{"formula": "wurtzite AlN", "sg": "P63mc, #186", "case": "Sb_N defect, charge +2, spin 1, about Cs symmetry, nucleus: Al with 3 N at 1.83 to 1.86 Å and 1 Sb at 2.48 Å, 2.48 Å from the atom with the most spin, mean of 2 alike", "xc": "DD-PBE0 on HSE06 geometries", "aluminum-27 nuclear quadrupole coupling eQV_zz/h [MHz]": 17.2, "Voronoi spin population of the atom [electrons]": 0.100}
{"formula": "α-Al2O3", "sg": "R-3c", "case": "Ca on Al's site next to N on O's site, charge +1, spin 1/2, about C1 symmetry, nucleus: Al with 6 O at 1.80 to 2.03 Å, 3.47 Å from the atom with the most spin", "xc": "PBEsol on HSE06 geometries", "remark": "this charge is never the stable one", "aluminum-27 nuclear quadrupole coupling eQV_zz/h [MHz]": -4.51, "Voronoi spin population of the atom [electrons]": 0.003}